{"compound": "TaW2ReS8", "space_group": "Cm", "method": "vdW-DF3-opt2", "computed band gap [eV]": 0.77}
{"compound": "GdSc22CrTe12Se24", "space_group": "Pm", "method": "r²SCAN+rVV10", "remark": "the magnetic order is undecided", "largest atomic moment [μB]": 6.97, "lead of parallel spins over the best other order [meV per magnetic atom]": -1}
{"compound": "Lu2UO6", "space_group": "P-3m1", "method": "r²SCAN", "shear modulus [GPa]": 81, "Young's modulus [GPa]": 213}
{"compound": "Lu5CdSc5SiO18", "space_group": "Pc", "system": "(100) slab", "method": "r²SCAN", "surface energy [J/m²]": 1.29}
{"compound": "Zn3BeAlAsS4", "space_group": "P21", "method": "r²SCAN", "bulk modulus [GPa]": 78}
{"compound": "CaY4Cu4Zn", "space_group": "P4/m", "method": "r²SCAN", "volume [Å³ per atom]": 21.4}
{"compound": "Sc3V6C8", "space_group": "P31m", "method": "r²SCAN", "computed band gap [eV]": 0.00}
{"compound": "Ti2TcSi2", "space_group": "P4/mbm", "system": "(211) slab", "method": "r²SCAN", "surface energy [J/m²]": 2.06}